Simulation summary

CaRhSe₃ in No. 63, -1% equibiaxial strain in (001) by DFT-PBEsol → mean density of states in a window of roughly ±0.2 eV centred on EF 0.438 states/eV per atom, strain energy per atom 1.752 meV/atom, mean in-plane normal stress in the tension-positive convention -1.412 GPa